Calculated properties

## non-crystalline Si<sub>3</sub>N<sub>4</sub> with areal densities of 4.3 F and 4.3 NH per square nanometre, reaction HfCp(NMe2)3 → Hf(C5H5)(NMe2)2* + NMe2* (opening one of the surface's Si-N bonds; HfCp(NMe2)3 = (cyclopentadienyl)tris(dimethylamido)hafnium), 1.16 nm² periodic slab, gas held at 10 Pa
transition-state theory on HSE06-D3(BJ)//r2SCAN+rVV10 results
remark: r2SCAN+rVV10 missed its lab check on sticking probabilities; a higher saddle may lie on the way; crowded by its periodic images; its edge-sharing tetrahedra may be unusually reactive; one patch of a glass that a learned potential made; the adsorbed molecule has a nearly broken bond; the saddle covers only part of the step; the slab has a lower form; with estimated vibrations
log10[k(250 °C)/s⁻¹] for the adsorbed precursor state reacting: 9.5

## a-Al<sub>2</sub>O<sub>3</sub> slab with 7.2 surface OH per nm², reaction MoCl5 → MoCl4* + Cl* at a full inhibitor layer of butanoic acid (bound by nPrCOOH + OH* → C4H7O2* + H2O; 4.5 per nm²), 1.11 nm² periodic slab, gas held at 10 Pa
transition-state theory on rev-vdW-DF2//r2SCAN+rVV10 results
remark: not checked against measurements; from a constrained structure, not a true saddle; one patch of a glass that a learned potential made; the slab has a lower form; with estimated vibrations
log10[k(400 °C)/s⁻¹] for the adsorbed precursor state reacting: -14.3

## bare TiN(100) slab, reaction [C2H6N]* + Mo(C6H6)2 → [C2H6N]Mo(C6H6)* + C6H6 at a full inhibitor layer of bis(dimethylamino)dimethylsilane (bound by SiMe2(NMe2)2 → SiC4H12N* + C2H6N*; 1.1 per nm²), less one molecule per cell,, 1.78 nm² periodic slab, gas held at 10 Pa
transition-state theory on optB88-vdW//r2SCAN+rVV10 results
remark: not checked against measurements; from a constrained structure, not a true saddle; its electronic state is in doubt; with estimated vibrations
log10[k(250 °C)/s⁻¹] for the adsorbed precursor state reacting: -9.2

## clean Ru(0001), reaction Al(iBu)3 → C12H26Al* + H* (by C-H scission; Al(iBu)3 = triisobutylaluminium), 1.57 nm² periodic slab, gas held at 10 Pa
transition-state theory on rev-vdW-DF2//r2SCAN+rVV10 results
remark: this method missed its lab check on sticking probabilities; a lower path may exist; with estimated vibrations
log10[k(250 °C)/s⁻¹] for the adsorbed precursor state reacting: 10.1

## OH-terminated a-MoO<sub>3</sub> (4.1 OH/nm²) as a model for molybdenum native oxide, reaction O-[C6H11]* + HfCl4 → O-HfCl3* + [C6H11]Cl at a full inhibitor layer of 3-hexyne (bound by hexyne + H* → C6H11*; 2.7 per nm²), less one molecule per cell,, 1.46 nm² periodic slab, gas held at 10 Pa
transition-state theory on rev-vdW-DF2//r2SCAN+rVV10 results
remark: not checked against measurements; a structure isn't fully relaxed; from a constrained structure, not a true saddle; one patch of a glass that a learned potential made; with estimated vibrations
log10[k(250 °C)/s⁻¹] for the adsorbed precursor state reacting: -5.9

## a-SiO<sub>2</sub> slab with 4.1 surface OH per nm², reaction [C4H10O2Si]H* + MoO2Cl2 → [C4H10O2Si]MoO2Cl* + HCl at a full inhibitor layer of butyltrihydroxysilane (bound by Si(nBu)(OH)3 + H* → SiC4H11O2* + H2O; 2.8 per nm²), less one molecule per cell,, 1.45 nm² periodic slab, gas held at 10 Pa
transition-state theory on ωB97M-V//r2SCAN+rVV10 results
remark: not checked against measurements; an unconfirmed saddle; one patch of a glass that a learned potential made; the slab has a lower form; with estimated vibrations
log10[k(400 °C)/s⁻¹] for the adsorbed precursor state reacting: 7.1

## amorphous Ta2O5 with 4.7 OH per nm², reaction Hf(OiPr)4 → Hf(OiPr)3* + OiPr* (Hf(OiPr)4 = tetraisopropoxohafnium), 1.27 nm² cell, gas at 10 Pa
transition-state theory on optB88-vdW//r2SCAN+rVV10 results
remark: r2SCAN+rVV10 missed its lab check on sticking probabilities; crowded by its periodic images; one patch of a glass that a learned potential made; the adsorbed molecule has a nearly broken bond; the saddle may be that of another motion; the slab has a lower form; with estimated vibrations
log10[k(250 °C)/s⁻¹] for the adsorbed precursor state reacting: 7.3

## a-HfO<sub>2</sub> slab with 6.7 surface OH per nm², reaction MoCl5 → MoCl4* + Cl* at a full inhibitor layer of (dimethylamino)trimethylsilane (bound by SiMe3(NMe2) + H* → SiC3H9* + C2H7N; 2.5 per nm²), 1.19 nm² periodic slab, gas held at 10 Pa
transition-state theory on optB88-vdW//r2SCAN+rVV10 results
remark: not checked against measurements; one patch of a glass that a learned potential made; with estimated vibrations
log10[k(400 °C)/s⁻¹] for the adsorbed precursor state reacting: 1.5

## clean W(110), reaction Ru(chd)(CO)3 → C9H7O3Ru* + H* (by C-H scission; Ru(chd)(CO)3 = tricarbonyl(1,3-cyclohexadiene)ruthenium), 1.13 nm² periodic slab, gas held at 10 Pa
transition-state theory on optB88-vdW//r2SCAN+rVV10 results
remark: r2SCAN+rVV10 missed its lab check on sticking probabilities; with estimated vibrations
log10[k(250 °C)/s⁻¹] for the adsorbed precursor state reacting: -1.6

## a-TiO<sub>2</sub> slab with 4.1 surface OH per nm², reaction O-H* + MoCp2H2 → O-MoH2(C5H5)* + CpH (MoCp2H2 = bis(cyclopentadienyl)dihydridomolybdenum), 1.46 nm² periodic slab, gas held at 10 Pa
transition-state theory on HSE06-D3(BJ)//r2SCAN+rVV10 results
remark: r2SCAN+rVV10 missed its lab check on sticking probabilities; a lower path may exist; one patch of a glass that a learned potential made; with estimated vibrations
log10[k(250 °C)/s⁻¹] for the adsorbed precursor state reacting: -3.5

## silicon (100) surface, 2×1 dimer reconstruction, with one hydrogen atom on each dimer atom, reaction Ru(C6H6)(chd) → RuC12H14(H)* (in which its Ru-C bond parts, with what it took from the surface in brackets; Ru(C6H6)(chd) = (benzene)(1,3-cyclohexadiene)ruthenium), 1.18 nm² periodic slab, gas held at 10 Pa
transition-state theory on HSE06-D3(BJ)//r2SCAN+rVV10 results
remark: r2SCAN+rVV10 missed its lab check on sticking probabilities; a lower path may exist; with estimated vibrations
log10[k(250 °C)/s⁻¹] for the adsorbed precursor state reacting: -1.0

## clean Co(0001), reaction Ru(dmbd)(CO)3 → Ru(dmbd)(CO)2* + CO* (Ru(dmbd)(CO)3 = tricarbonyl(2,3-dimethylbutadiene)ruthenium), 0.84 nm² periodic slab, gas held at 10 Pa
transition-state theory on rev-vdW-DF2//r2SCAN+rVV10 results
remark: this method missed its lab check on sticking probabilities
log10[k(250 °C)/s⁻¹] for the adsorbed precursor state reacting: 12.4